First-principles data

| crystal | space group | system | method | remark | result |
|---|---|---|---|---|---|
| zinc-blende GaAs | F-43m | interstitial Pt, neutral, 1e20 defects/cm³ | HSE06 (partly with r2SCAN force constants) + T-matrix and Boltzmann transport | the same calculation in r2SCAN missed its lab check; rough, as an atom is too loosely held to be harmonic | mean inverse phonon lifetime at 0.5 THz from defect-induced force-constant changes alone 0.13 ns⁻¹; mean inverse phonon lifetime at 1 THz from defect-induced force-constant changes alone 5.4 ns⁻¹; mean inverse phonon lifetime at 1.5 THz from defect-induced force-constant changes alone 150 ns⁻¹; mean inverse phonon lifetime at 2 THz from defect-induced force-constant changes alone 64 ns⁻¹; mean inverse phonon lifetime at 3 THz from defect-induced force-constant changes alone 87 ns⁻¹; mean inverse phonon lifetime at 4 THz from defect-induced force-constant changes alone 51 ns⁻¹ |
| ZnInGaO4 | R3m | Na on In's site, ordered model, charge -2, no free-carrier scattering, 1e20 defects/cm³ | PBEsol (partly with r2SCAN force constants) + T-matrix and Boltzmann transport | the same calculation in r2SCAN missed its lab check on dopants that give free carriers; the defect's scattering is probably a little low; the change in the bonds probably reaches beyond the atoms calculated; the real, disordered material conducts heat much less well | mean inverse phonon lifetime at 1.5 THz from defect-induced force-constant changes alone 3.1 ns⁻¹; mean inverse phonon lifetime at 2 THz from defect-induced force-constant changes alone 42 ns⁻¹ |
| 3C-silicon carbide | F4̄3m | substitutional Ti impurity at the C site, charge state +1, 1 unpaired electron, off-center Ti, resembling a vacancy-interstitial pair, phonon-carrier scattering neglected, defect concentration 1×10²⁰ cm⁻³ | r2SCAN + T-matrix and Boltzmann transport | this method missed its lab check on dopants that give free carriers; the defect's scattering is probably a little low; leaves out scattering by the defect's spin or reorientation | mean inverse phonon lifetime at 2 THz from defect-induced force-constant changes alone 0.40 ns⁻¹; mean inverse phonon lifetime at 3 THz from defect-induced force-constant changes alone 2.4 ns⁻¹; mean inverse phonon lifetime at 4 THz from defect-induced force-constant changes alone 10 ns⁻¹; mean inverse phonon lifetime at 6 THz from defect-induced force-constant changes alone 150 ns⁻¹; mean inverse phonon lifetime at 8 THz from defect-induced force-constant changes alone 240 ns⁻¹; mean inverse phonon lifetime at 12 THz from defect-induced force-constant changes alone 160 ns⁻¹ |
| silicon | - | substitutional Cl, defect charge +2, spin moment 1 μB, 1×10²⁰ defects per cm³, phonon-electron scattering not included | r2SCAN + T-matrix and Boltzmann transport | this method missed its lab check on dopants that give free carriers; leaves out scattering by the defect's spin or reorientation; rough, as an atom is too loosely held to be harmonic; its structure depends on the supercell's size | mean inverse phonon lifetime at 1 THz from defect-induced force-constant changes alone 9.6 ns⁻¹; mean inverse phonon lifetime at 1.5 THz from defect-induced force-constant changes alone 820 ns⁻¹; mean inverse phonon lifetime at 2 THz from defect-induced force-constant changes alone 32 ns⁻¹; mean inverse phonon lifetime at 3 THz from defect-induced force-constant changes alone 96 ns⁻¹; mean inverse phonon lifetime at 4 THz from defect-induced force-constant changes alone 180 ns⁻¹; mean inverse phonon lifetime at 6 THz from defect-induced force-constant changes alone 110 ns⁻¹ |
| zinc-blende GeSi | - | substitutional Fe impurity at the Si site, ordered configuration, -2 charge state, 4 unpaired spins, carrier scattering excluded, defect density 1e20 cm⁻³ | PBEsol (partly with r2SCAN force constants) + T-matrix and Boltzmann transport | the same calculation in r2SCAN missed its lab check on dopants that give free carriers; leaves out scattering by the defect's spin or reorientation; the real, disordered material conducts heat much less well; sensitive to a small gap between the defect's levels | mean inverse phonon lifetime at 0.5 THz from defect-induced force-constant changes alone 0.049 ns⁻¹; mean inverse phonon lifetime at 1 THz from defect-induced force-constant changes alone 0.96 ns⁻¹; mean inverse phonon lifetime at 1.5 THz from defect-induced force-constant changes alone 10 ns⁻¹; mean inverse phonon lifetime at 2 THz from defect-induced force-constant changes alone 110 ns⁻¹; mean inverse phonon lifetime at 3 THz from defect-induced force-constant changes alone 84 ns⁻¹; mean inverse phonon lifetime at 4 THz from defect-induced force-constant changes alone 77 ns⁻¹ |
| c-boron nitride | - | Fe in an interstitial position, defect charge -1, spin moment 1 μB, 1×10²⁰ defects per cm³, phonon-electron scattering not included | HSE06 (partly with r2SCAN force constants) + T-matrix and Boltzmann transport | the same calculation in r2SCAN missed its lab check on dopants that give free carriers; the defect's scattering is probably a little low; leaves out scattering by the defect's spin or reorientation; from a small supercell, whose images affect the defect strongly | mean inverse phonon lifetime at 3 THz from defect-induced force-constant changes alone 0.70 ns⁻¹; mean inverse phonon lifetime at 4 THz from defect-induced force-constant changes alone 2.7 ns⁻¹; mean inverse phonon lifetime at 6 THz from defect-induced force-constant changes alone 58 ns⁻¹; mean inverse phonon lifetime at 8 THz from defect-induced force-constant changes alone 110 ns⁻¹; mean inverse phonon lifetime at 12 THz from defect-induced force-constant changes alone 210 ns⁻¹; mean inverse phonon lifetime at 16 THz from defect-induced force-constant changes alone 210 ns⁻¹ |
| gallium(III) nitride | - | P in an interstitial position, charge 0, 1 unpaired e⁻, defect conc. 1E20/cm³ | HSE06 (partly with r2SCAN force constants) + T-matrix and Boltzmann transport | the same calculation in r2SCAN missed its lab check; leaves out scattering by the defect's spin or reorientation; from a small supercell, whose images affect the defect strongly | mean inverse phonon lifetime at 1 THz from defect-induced force-constant changes alone 0.17 ns⁻¹; mean inverse phonon lifetime at 1.5 THz from defect-induced force-constant changes alone 0.96 ns⁻¹; mean inverse phonon lifetime at 2 THz from defect-induced force-constant changes alone 3.7 ns⁻¹; mean inverse phonon lifetime at 3 THz from defect-induced force-constant changes alone 36 ns⁻¹; mean inverse phonon lifetime at 4 THz from defect-induced force-constant changes alone 130 ns⁻¹; mean inverse phonon lifetime at 6 THz from defect-induced force-constant changes alone 83 ns⁻¹ |
| zinc-blende aluminium phosphide | F4̄3m | substitutional Cr impurity at the Al site, charge state +1, 2 unpaired electrons, free-carrier scattering neglected, defect concentration 1 × 10²⁰ cm⁻³ | r2SCAN + T-matrix and Boltzmann transport | this method missed its lab check on dopants that give free carriers; the defect's scattering is probably a little low; leaves out scattering by the defect's spin or reorientation | mean inverse phonon lifetime at 1 THz from defect-induced force-constant changes alone 0.051 ns⁻¹; mean inverse phonon lifetime at 1.5 THz from defect-induced force-constant changes alone 0.28 ns⁻¹; mean inverse phonon lifetime at 2 THz from defect-induced force-constant changes alone 0.94 ns⁻¹; mean inverse phonon lifetime at 3 THz from defect-induced force-constant changes alone 5.0 ns⁻¹; mean inverse phonon lifetime at 4 THz from defect-induced force-constant changes alone 20 ns⁻¹; mean inverse phonon lifetime at 6 THz from defect-induced force-constant changes alone 43 ns⁻¹ |
| zinc(II) oxide | - | substitutional Ag impurity at the Zn site, charge state -1, free-carrier scattering neglected, defect concentration 1 × 10²⁰ cm⁻³ | PBEsol (partly with r2SCAN force constants) + T-matrix and Boltzmann transport | the same calculation in r2SCAN missed its lab check on dopants that give free carriers; the defect's scattering is probably a little low; rough, as an atom is too loosely held to be harmonic | mean inverse phonon lifetime at 1.5 THz from defect-induced force-constant changes alone 82 ns⁻¹; mean inverse phonon lifetime at 2 THz from defect-induced force-constant changes alone 27 ns⁻¹; mean inverse phonon lifetime at 3 THz from defect-induced force-constant changes alone 62 ns⁻¹; mean inverse phonon lifetime at 4 THz from defect-induced force-constant changes alone 59 ns⁻¹ |
| monoclinic gallia | - | substitutional C impurity at the O site, threefold-coordinated O site with two tetrahedral Ga neighbors, charge state -1, 1 unpaired electron, no free-carrier scattering, 1×10²⁰ defects/cm³ | PBEsol (partly with r2SCAN force constants) + T-matrix and Boltzmann transport | the same calculation in r2SCAN missed its lab check on dopants that give free carriers; the defect's scattering is probably a little low; leaves out scattering by the defect's spin or reorientation; the longest shear waves are probably too slow | mean inverse phonon lifetime at 1 THz from defect-induced force-constant changes alone 0.11 ns⁻¹ |